With PBE0@PBE, we obtain for Al₂GaP₂As (P3m1) (+3% biaxial strain in the (10-10) plane) a theoretical E_gap of 2.26 eV.

Calculations on TiNbCu4 (F-43m) (+1% biaxial strain in the (001) plane) with LDA yield a theoretical density of 8.463 g/cc, an average nearest-neighbor distance ⟨dNN⟩ of 2.515 Å, a shortest Ti–X distance (X in the first shell) of 2.776 Å, a longest Ti–X distance (X = first-shell neighbor) of 2.931 Å and a strain along the (001) plane normal of -1.114 %.

With rSCAN, we obtain for B2 PdAl (Pm-3m) (at 10 GPa) a density of electronic states g(E) within roughly 0.2 eV on either side of the Fermi level of 0.289 states/eV per atom and an average Fermi velocity of 10.60 10⁵ m/s.

Calculations on La2NP (R-3m) (+1% biaxial strain in the (0001) plane, other dimensions held) with GGA-PBE yield a lowest q = 0 optical phonon frequency ν_opt (minus sign if imaginary) of -124.6 cm-1.

Calculations on Ba₂V₃O₉ (P2₁) with PBE+U yield an E_f of -2.84 eV/atom.

With optB86b-vdW, we obtain for Ir4SiGe (P-6m2) (remark: doubtful: it includes the strain energy of another functional's geometry) an E_f of -0.13 eV/atom.

Calculations on InGa₃Al₂P₂As₄ (P1) (-1% uniaxial strain along [100]) with PET-OMat-S (machine-learned potential) yield a volume of 23.4 Å3/atom.

Calculations on In₅PAs₄ (I4̄m2) with r²SCAN+D3(BJ) yield a volume of 27.5 Å3/atom.